Computed values

SrMg2Sn2 (P21/m) | r2SCAN meta-GGA | mean Bader charge (Sr) 1.39 e | mean Bader charge (Mg) 1.45 e | mean Bader charge (Sn) -2.15 e